formula, space group, method, result
monoclinic sodium actinium plutonium selenide Na₃Ac₂PuSe₆, No. 12, r2SCAN+rVV10, electron DOS effective mass 13 mₑ; effective density of states for electrons at T = 300 K 1.2e+21 cm⁻³; separation between the lowest conduction band and the next one of the same spin 0.00 eV; opposite-spin CB edge relative to the overall CB minimum 0.81 eV; mdh* 11 mₑ; hole effective density of states (Nv) at 300 K 9.1e+20 cm⁻³
tetragonal Ca₂Pd₄Ga₃Al intermetallic, No. 115, r²SCAN, bulk modulus B 96 GPa
TiAl, Pnma, r²SCAN, minimum titanium–aluminum bond distance d_min 2.73 Å
Rb2TlPaTe4, P2/m, r2SCAN+rVV10, electron effective mass 9.70 mₑ
tetragonal Sc₄HfCu₅ intermetallic, No. 123, r²SCAN, Sc 3d PDOS per atom integrated over occupied states 2.0; centroid of the occupied Sc 3d PDOS (EF = 0) -1.93 eV; Hf 5d PDOS per atom integrated over occupied states 3.3; centroid of the occupied Hf 5d PDOS (EF = 0) -2.35 eV; Cu 3d PDOS per atom integrated over occupied states 9.7; centroid of the occupied Cu 3d PDOS (EF = 0) -3.43 eV
hexagonal Ba₂(HF)₃(AsF₆)(BF₄)₂F, No. 194, r²SCAN, mean Ba Bader volume 23.4 Å3; mean B Bader volume 1.0 Å3; mean As Bader volume 5.0 Å3; mean H Bader volume 0.9 Å3; mean F Bader volume 16.0 Å3
orthorhombic scandium aluminum germanide Sc₄Al₃Ge, No. 25, r²SCAN, Ge 4p PDOS per atom integrated over occupied states 3.3; centroid of the occupied Ge 4p PDOS (EF = 0) -2.76 eV
hexagonal strontium nickel copper antimonide Sr₂NiCuSb₂, No. 187, r2SCAN+rVV10, magnitude of the Ni quadrupole coupling constant 4.18 MHz; highest Ni NQR frequency 2.09 MHz; electric field gradient (EFG) Vzz at copper nuclei 7.31 ×10²¹ V/m²; Cu quadrupolar asymmetry parameter ηQ 0.00; magnitude of the Cu quadrupole coupling constant 38.9 MHz; highest Cu NQR frequency 19.5 MHz